Simulation summary

r2SCAN+rVV10 gives a (111)-oriented monoclinic Na₂InAlSn₄ surface (P2₁) a surface energy of 0.69 J/m².
r2SCAN meta-GGA predicts that a (011̄3)-oriented trigonal MgBeMn₂Ga₄Mo₃O₁₆ surface (P3m1) (remark: may be polar) has a surface energy of 1.45 J/m².
r2SCAN+rVV10 gives a (101)-oriented tetragonal BaAg₂SiTe₄ surface (I4̄2m) (remark: perhaps lowered by a distortion) a surface energy of 0.47 J/m².
r2SCAN+rVV10 gives a (011̄3)-oriented trigonal NaLa₂BiSe₂ surface (P3̄m1) a surface energy of 0.61 J/m².